Computed values

1. BiSbTe3 (P2/m, monoclinic), Si atom occupying a Bi lattice site (Si_Bi), ordered alloy: HSE shortest Si–Te bond length, q = +1 2.53 Å, off-center displacement of Si (charge state +1) 0.80 Å, shortest Si–Te bond length, q = -1 2.75 Å, off-center displacement of Si (charge state -1) 0.02 Å